Within DFT-HSE06, interstitial F in Zn20Sn20O60 glass (mean over sites, Fermi level at the valence band's top, against F2 molecules) (remark: this method failed its lab check; a learned potential made the glass) is found to have a formation energy (charge -1) of 0.13 eV.
Within r²SCAN+rVV10, Ge18Ga14Se68 glass (remark: a learned potential made the glass; this method failed its lab check; its conductivities tend to be low) is found to have a Allen-Feldman thermal conductivity (600 K) of 0.159 W/(m K).
Within DFT-r2SCAN, amorphous Si72Ca16P6Ti6 oxide (remark: a learned potential made the glass) is found to have a static dielectric constant of 5.648.
83.5In2O3-16.5MgO glass (mol%) was studied in r²SCAN+rVV10 (remark: a learned potential made the glass; this method failed its lab check; its conductivities tend to be low), where its Allen-Feldman thermal conductivity at 300 K equals 0.805 W/(m K) and its thermal diffusivity at 300 K equals 0.320 mm²/s.
Within r²SCAN+rVV10, Ge31Sb16Se53 glass (remark: a learned potential made the glass; its conductivities tend to be high) is found to have a Cahill-Pohl minimum thermal conductivity at 300 K of 0.31 W/(m K), a Cahill-Pohl minimum thermal conductivity at high temperature of 0.32 W/(m K), a longitudinal speed of sound of 2.54 km/s and a transverse speed of sound of 1.36 km/s.
Within r²SCAN+rVV10, amorphous Sb17As11Se61S11 (remark: a learned potential made the glass) is found to have a mean Born charge (As) of 2.03 e, a mean Born charge (S) of -1.52 e, a mean Born charge (Sb) of 3.03 e and a mean Born charge (Se) of -0.96 e.
Ge20Sb11Te69 glass was studied in r²SCAN with HSE06's shift (remark: a learned potential made the glass), where its refractive index at 1550 nm equals 4.677.
amorphous Si52Al25Zr23 oxide was studied in r²SCAN+rVV10 (remark: a learned potential made the glass), where its Cahill-Pohl minimum thermal conductivity at 300 K equals 1.0 W/(m K), its Cahill-Pohl minimum thermal conductivity at high temperature equals 1.2 W/(m K), its longitudinal speed of sound equals 5.80 km/s and its transverse speed of sound equals 3.25 km/s.
Within r²SCAN+rVV10, amorphous B51Al29Si20 oxide (remark: a learned potential made the glass; this method failed its lab check; its conductivities tend to be low) is found to have a Allen-Feldman thermal conductivity at 300 K of 0.775 W/(m K) and a thermal diffusivity at 300 K of 0.423 mm²/s.
Within r²SCAN+rVV10, amorphous Si70Al30 oxynitride with 31% N (remark: a learned potential made the glass) is found to have a density of 2.80 g/cm³.
O-site P in Al25Hf12.5O62.5 glass (mean over sites) was studied in DFT-HSE06 (remark: this method failed its lab check; a learned potential made the glass), where its transition level above valence band (+1/0) equals 3.46 eV, its transition level below conduction band (+1/0) equals 2.27 eV, its transition level above valence band (0/-1) equals 2.99 eV, its transition level below conduction band (0/-1) equals 2.74 eV, its transition level above valence band (+1/-1) equals 3.23 eV and its transition level below conduction band (+1/-1) equals 2.50 eV.
Y-site Sn in Y40O60 glass (mean over sites) was studied in DFT-HSE06 (remark: this method missed its lab check; a learned potential made the glass), where its vertical level above valence band (charge -1 to 0) equals 1.00 eV and its vertical level below conduction band (charge -1 to 0) equals 4.16 eV.